{"formula": "SnHf2", "case": "(001) film, about 14 Å thick, with Nb for the outermost Hf", "xc": "LDA", "work function φ [eV]": 3.99}
{"formula": "InAg2Ca", "sg": "P63/mmc, #194", "case": "(10-10) facet, 12.3 Å film", "xc": "GGA-PBEsol", "work function φ [eV]": 3.39}
{"formula": "CoLa2Ba", "sg": "P-3m1, #164", "case": "(10-10) facet, 10.5 Å film", "xc": "TASK", "work function φ [eV]": 1.78}
{"formula": "In3NiRh2Mg3", "sg": "P-62m, #189", "case": "(10-10) facet, 6.5 Å film", "xc": "r²SCAN", "work function φ [eV]": 4.14}
{"formula": "Sb6STe8", "case": "neutral Sb vacancy (site 3 of 3) in a sheet, 30-atom cell", "xc": "LDA", "remark": "doubtful", "work function φ [eV]": 5.44}
{"formula": "SnVTi2", "case": "(110) film, about 12 Å thick (on the ordered crystal's own axes)", "xc": "r²SCAN", "remark": "doubtful: the cells may be in different spin or electronic states, so their differences needn't come from the stated change", "work function φ [eV]": 4.55}
{"formula": "PdSrBa2", "sg": "Immm, #71", "case": "(010) facet, 9.1 Å film", "xc": "HSE", "work function φ [eV]": 2.26}
{"formula": "Sn4Ir3", "sg": "R-3m, #166", "case": "(10-11) facet, 3.6 Å film", "xc": "rev-vdW-DF2", "work function φ [eV]": 4.50}
{"formula": "NbSiC2", "sg": "Pmn21, #31", "case": "(100) facet, 6.3 Å film", "xc": "GGA-PBEsol", "work function φ [eV]": 4.26}
{"formula": "Zn3Y", "case": "(001) film, about 10 Å thick, with Hg for the outermost Zn", "xc": "optB88-vdW", "work function φ [eV]": 3.85}
{"formula": "TiWN", "sg": "I41md", "case": "(110) surface, 7.4 Å film", "xc": "HSE", "work function φ [eV]": 3.47}
{"formula": "CoBa2N2", "case": "(001) film, about 13 Å thick (on the ordered crystal's own axes)", "xc": "r²SCAN", "remark": "doubtful", "work function φ [eV]": 1.35}
{"formula": "BiInS2", "case": "(100) film, about 12 Å thick (on the ordered crystal's own axes), with Se for the outermost S", "xc": "HSE", "remark": "doubtful", "work function φ [eV]": 4.51}
{"formula": "Ag2Au3", "sg": "I4/mmm, #139", "case": "(110) facet, 8.1 Å film", "xc": "rMS-RPBEl", "work function φ [eV]": 4.52}
{"formula": "ZrCaP", "sg": "P4/nmm, #129", "case": "(100) facet, 10.2 Å film", "xc": "mBEEF", "work function φ [eV]": 3.59}
{"formula": "Sn4AgSb5", "sg": "I4/mmm, #139", "case": "(110) facet, 12.0 Å film", "xc": "GGA-PBEsol", "work function φ [eV]": 4.50}